[PBE+D3(BJ)] ordered Ge0.5Si0.5O2(100) slab (P21), 4.4-Å-thick slab (remark: doubtful: it includes the strain energy of another functional's geometry): γ_surf = 0.57 J m-2
[rigid-ion Morse (force field)] TiSnO4 (Pmn21), (100) surface, 7.7 Å film: γ_surf = 2.34 J m-2
[DFT (LDA)] TiW2 (C2/m), (110) surface, 7.8 Å film (remark: doubtful: it includes the strain energy of another functional's geometry): γ_surf = 3.34 J m-2
[RPBE] ordered Sn0.5Si0.5O2(010) slab (Cmmm), 6.5-Å-thick slab (remark: doubtful: it includes the strain energy of another functional's geometry): γ_surf = 0.66 J m-2
[DFT (r2SCAN)] NiSi2(110) slab (Fm-3m), 9.6-Å-thick slab (remark: doubtful: it includes the strain energy of another functional's geometry): γ_surf = 1.32 J m-2
[DFT-PBEsol] Pt3Cs2S2Se2(110) slab (Fmm2), 5.6-Å-thick slab: γ_surf = 0.74 J m-2
[MACE-MPA-0 (machine-learned potential)] Ba2N(11-20) slab (R-3m), 7.8-Å-thick slab: γ_surf = 0.16 J m-2
[PET-OMat-S (machine-learned potential)] Fe3Mn2(001) slab (Immm), 18.8-Å-thick slab: γ_surf = 2.73 J m-2
[PBE+D3(BJ)] InGaP2 (Pmn21), (100) surface, 10.0 Å film (remark: doubtful: it includes the strain energy of another functional's geometry): γ_surf = 0.88 J m-2
[PET-OMat-S (machine-learned potential)] Pb2Pd(101) slab (I4/mcm), 6.7-Å-thick slab: γ_surf = 0.48 J m-2
[r²SCAN+D4] CuPt-ordered InGaSb2 (R3m), (11-20) surface, 6.7 Å film (remark: doubtful: it includes the strain energy of another functional's geometry): γ_surf = 0.58 J m-2
[RPBE] Ga3As2Sb(11-20) slab (P3m1), 6.2-Å-thick slab: γ_surf = 0.43 J m-2
[DFT-PBE] ZnBi (Pbca), (010) surface, 8.1 Å film: γ_surf = 0.11 J m-2
[DFT-PBE] NiPt2Co(110) slab (Pmmm), 4.4-Å-thick slab: γ_surf = 1.70 J m-2
[DFT-PBE] Cu(001) slab (Fm-3m), 9.1-Å-thick slab: γ_surf = 1.43 J m-2; vs expt.: Cu (Fm-3m): mean surface energy = 1.72 J/m² (solid at melting point)
[revPBE+D3(BJ)] Zn2BeS2Se(010) slab (Imm2), 11.1-Å-thick slab (remark: doubtful: it includes the strain energy of another functional's geometry): γ_surf = 0.82 J m-2
[DFT (r2SCAN)] SiO2(110) slab (I-4), 12.5-Å-thick slab (remark: doubtful: it includes the strain energy of another functional's geometry): γ_surf = 1.78 J m-2; vs expt.: SiO2 (phase not stated): mean surface energy = 0.3 J/m²
[SevenNet-l3i5 (machine-learned potential)] ThCoSi3 (I4mm), (100) surface, 8.3 Å film: γ_surf = 1.16 J m-2
[revPBE] auricupride (Cu3Au), (111) slab, 8.6-Å-thick slab: γ_surf = 1.24 J m-2
[DFT-PBEsol] MoP (P63/mmc), (10-10) surface, 5.5 Å film (remark: doubtful: it includes the strain energy of another functional's geometry): γ_surf = 1.91 J m-2
[DFT (r2SCAN)] TiCs2BrICl4(100) slab (I4mm), 3.7-Å-thick slab (remark: doubtful: it includes the strain energy of another functional's geometry): γ_surf = 0.11 J m-2
[DFT-PBEsol] SnTaS2(11-20) slab (P63/mmc), 6.6-Å-thick slab: γ_surf = 1.20 J m-2
[DFT (r2SCAN)] LaSO (Cmce), (110) surface, 8.0 Å film: γ_surf = 0.97 J m-2
[PET-OMat-S (machine-learned potential)] thenardite (Na2SO4) (Fddd), (001) surface, 15.4 Å film: γ_surf = 0.31 J m-2